| crystal | symmetry | case | method | remark | result | experiment |
|---|---|---|---|---|---|---|
| LuYO2(O2) | P3m1 | - | hybrid DFT (HSE06) | - | ε∞ 3.51; lowest Γ-point optical vibrational wavenumber 90 1/cm; frequency of the highest optical mode at the Γ point (LO–TO splitting included) 985 1/cm | - |
| cubic ErHo6S8 | Fm-3m | - | DFT-PBEsol | 4f moments left out | magnetic moment 0.00 Bohr magnetons per atom | - |
| wurtzite InSb | P63mc | - | r2SCAN+rVV10 | - | bulk modulus 46 GPa | InSb (zincblende, F-43m): bulk modulus 47 GPa |
| orthorhombic Sn2Zr | Fddd | (010) facet | r2SCAN+rVV10 | - | surface energy σ 1.35 J/m^2 | - |
| monoclinic Mg3SSe2 | Cc | temperature: 300 | hybrid DFT (HSE06) | - | lattice part of the thermal conductivity parallel to c at 300 K (Boltzmann transport theory, HSE06 hybrid DFT) 13.10 W/m-K | - |
| tetragonal O4WZr | I41/amd | - | r2SCAN+U | - | r2SCAN+U BTE phonon MFP at 50% thermal conductivity accumulation at 300 K 30.1 nm; Γ_4ph/Γ_total of heat-carrying phonons at 300 K (r2SCAN+U, BTE) 3.6 % | - |
| orthorhombic AlCY | Cmcm | (001) facet | r2SCAN+rVV10 | - | surface energy σ 1.44 J/m^2 | - |
| rhombohedral MgN5Zr4 | R-3m | - | DFT (r2SCAN) | - | minimum ħω_p over polarizations 1.98 eV; second-highest principal plasma energy divided by the highest 1; flat-surface solar absorptance 28 %; visible light transmittance of a film 10 nm thick 83 %; plasmonic quality factor −ε1/ε2 at 633 nm 4.42; optical reflectance for 633 nm light 89 % | - |
| cubic CaCu3O12Sn4 | Im-3 | - | hybrid DFT (HSE06) | - | 4ph share of the total scattering rate of heat-carrying phonons at 300 K (HSE06 phonon BTE) 15.9 % | - |
| Ni4Nb2O9 | P-3c1 | - | r2SCAN+U | - | bulk modulus 188 GPa | - |
| rhombohedral LiNO3 | R-3c | - | hybrid DFT (HSE06) | - | calculated electronic band gap 5.20 eV | - |
| Hf3Al | P63/mmc | - | DFT (r2SCAN) | - | bulk modulus 113 GPa | - |